Computed values

Sn2HfS2TeSe3 (space group Cm) was studied in DFT (LDA) (remark: doubtful: it includes the strain energy of another functional's geometry), where its mixing energy relative to HfSn2S2Se4 and HfSn2S2Te4 in the Cm structure equals -4.038 meV per atom.

Within r2SCAN+D3(BJ), Cs2LiAgBr2Cl2 (space group Pmm2) is found to have a directionally averaged hole effective mass (harmonic mean) of 1.453 m0.

Within HSE12s, CoHfGe (space group P-62c) is found to have a density of states N(E) averaged over approximately EF ± 0.4 eV of 0.248 states/eV per atom.

Within DFT-r2SCAN, Co8Mo (space group I4/mmm) (remark: doubtful) is found to have a B0 of 197 GPa.

I on the Se site (I_Se) in MoWS3Se (space group P-3m1) (1 out of 6) was studied in DFT (LDA) (remark: doubtful: it includes the strain energy of another functional's geometry), where its ΔE_sub equals 1.42 eV.

Ti on the Sn site (Ti_Sn) in chalcopyrite zinc tin phosphide (space group I-42d) (1 out of 10) was studied in HSE06+SOC, where its calculated maximum bandgap in the neighbourhood of the Fermi energy equals 1.914 eV and its calculated HOMO-LUMO energy gap ΔEHL equals 1.914 eV. As measured, undoped ZnSnP2 (I-42d) has a band gap of 1.66 eV.

a VTa2O6(100) slab (space group P4_2/mnm) (9.5-Å-thick slab) was studied in DFT-PBEsol (remark: not the ground state), where its surface energy equals 1.30 J/m².

Li substituting for Pd (site 1 of 2) in La8PtPd5 (space group I-4) (1 in 10) was studied in DFT-PBEsol, where its ΔE_sub equals 2.17 eV.

Within r2SCAN+rVV10, Co substituting for Nb in NbS (space group P3m1) (1 in 18) is found to have a density of states N(E) averaged over approximately EF ± 0.4 eV of 0.515 states/eV per atom.

Within DFT-PBEsol, the (110) surface of Ni (space group Fm-3m) (4.9 Å film) is found to have a mean nearest-neighbor separation of 2.383 Å, a slab thickness d between the centres of the outermost atoms of 3.478 Å and a minimum interatomic distance of 2.383 Å.

Within DFT-r2SCAN, an Al4GaN5(100) slab (space group I-4) (13.9-Å-thick slab) is found to have a surface energy of 4.38 J/m².

A neutral H interstitial in HfIr6Ga5 (space group Immm) (24-atom cell) was studied in DFT-PBEsol, where its density of states N(E) averaged over approximately EF ± 0.4 eV equals 0.268 states/eV per atom.

Within DFT (LDA), a neutral Sn vacancy (V_Sn) (next to 2 Ca, 2 Mg and 8 Sn) in Sn6MgCa (space group P4/mmm) (32-atom supercell) is found to have a density of states N(E) averaged over approximately EF ± 0.4 eV of 0.480 states/eV per atom.

Within DFT-PBEsol, Se on the S site (Se_S) (site 2 of 6) in Cd5Pb3S6Te2 (space group Cm) (1 out of 12) is found to have a ΔE_sub of 0.19 eV.

Within DFT-HSE06, HgCoZr (space group P-62m) is found to have a density of states N(E) averaged over approximately EF ± 0.4 eV of 0.678 states/eV per atom and a spin polarization around the Fermi energy of -20.89 %.

a SnCoF6(10-10) slab (space group R-3) (6.0-Å-thick slab) was studied in WC, where its ionisation energy equals 6.81 eV.